{"formula": "SiMeCl3 adsorbed on hydroxylated α-Al2O3(0001), with 15.3 bridging OH per nm²", "case": "adsorbed without dissociation, 0.73/nm²", "xc": "rev-vdW-DF2//r2SCAN+rVV10", "remark": "not checked against measurements", "E_ads (negative for stable adsorption) [eV]": -0.48}
{"formula": "TiCp(NMe2)3 adsorbed on bare C54-TiSi2(001)", "case": "coverage 0.64 per nm², intact", "xc": "rev-vdW-DF2", "remark": "not checked against measurements; the thin slab distorts; the surface is metastable, as it has a lower form", "E_ads (negative for stable adsorption) [eV]": -1.34}
{"formula": "(benzene)(1,3-cyclohexadiene)ruthenium adsorbed on 4H-SiC(0001), with one OH on each top Si atom", "case": "adsorbed without dissociation, 1.02/nm²", "xc": "ωB97M-V//r2SCAN+rVV10", "remark": "not checked against measurements; an idealized termination", "E_ads (negative for stable adsorption) [eV]": -0.72}
{"formula": "Hf(NMe2)4 adsorbed on amorphous Si2N2O with 1.7 NH2, 3.4 OH and 3.4 NH per nm²", "case": "coverage 0.85 per nm², intact", "xc": "rev-vdW-DF2//r2SCAN+rVV10", "remark": "not checked against measurements; one small patch, and a learned potential made the glass; the surface is metastable, as it has a lower form", "E_ads (negative for stable adsorption) [eV]": -1.15}
{"formula": "SiH3Me adsorbed on bare Cu(111)", "case": "adsorbed without dissociation, 1.14/nm²", "xc": "vdW-DF2", "remark": "the same calculation in r2SCAN+rVV10 missed its lab check", "E_ads (negative for stable adsorption) [eV]": -0.25}
{"formula": "H₂O on alpha-cristobalite SiO₂(101) bearing 4.9 surface Si-H bonds per nm²", "case": "adsorbed without dissociation, 0.61/nm²", "xc": "RPA+rSE@PBEsol//r2SCAN+rVV10", "remark": "not checked against measurements", "E_ads (negative for stable adsorption) [eV]": -0.26}
{"formula": "SiCl4 adsorbed on Ge(110), with one H on each top Ge atom", "case": "coverage 0.74 per nm², intact", "xc": "r2SCAN+rVV10", "remark": "not checked against measurements", "E_ads (negative for stable adsorption) [eV]": -0.30}
{"formula": "SnCl4 adsorbed on hydroxylated anatase TiO2(001), with 4.7 terminal OH per nm²", "case": "coverage 0.78 per nm², intact", "xc": "rev-vdW-DF2//r2SCAN+rVV10", "remark": "not checked against measurements; the real surface's reconstruction is left out", "E_ads (negative for stable adsorption) [eV]": -0.63}
{"formula": "Sn(NMe2)4 adsorbed on bare monoclinic HfO2(-111)", "case": "adsorbed without dissociation, 0.76/nm²", "xc": "r2SCAN+rVV10", "remark": "not checked against measurements", "E_ads (negative for stable adsorption) [eV]": -3.48}
{"formula": "N2 adsorbed on Ru(0001) precovered with 5.9 NH per nm²", "case": "1.02 nm² cell", "xc": "rev-vdW-DF2", "remark": "this method missed its lab check on clean surfaces", "adsorption energy (negative values indicate binding) [eV]": -0.84, "change in adsorption energy relative to the clean surface (positive = weaker binding) [eV]": -0.10}
{"formula": "CH₃CCH/Al₃Ti(110) (Al-terminated)", "xc": "RPBE//rev-vdW-DF2", "remark": "the same calculation in rev-vdW-DF2 missed its lab check", "adsorption energy (negative values indicate binding) [eV]": -1.09, "formation energy relative to CH₄(g) and H₂(g) [eV]": 3.88}
{"formula": "NH₃ on β-Si₃N₄(0001) (6.0 Si-H/nm², 6.0 NH/nm²)", "case": "adsorbed without dissociation, 0.67/nm²", "xc": "RPA@PBEsol//r2SCAN+rVV10", "remark": "not checked against measurements", "E_ads (negative for stable adsorption) [eV]": -0.26}